DFT results

Formula & Case & Method & Remark & Pair interaction energy at an interatomic distance of 2.2 Å [eV] & Pair interaction energy at an interatomic distance of 2.4 Å [eV] & Pair interaction energy at an interatomic distance of 2.6 Å [eV] \\
\hline
isolated neutral He–Tc atom pair & zero of energy at infinitely separated atoms, lowest electronic state obtained & scalar-relativistic LDA & not checked against measurements & 0.160 & 0.077 & 0.032 \\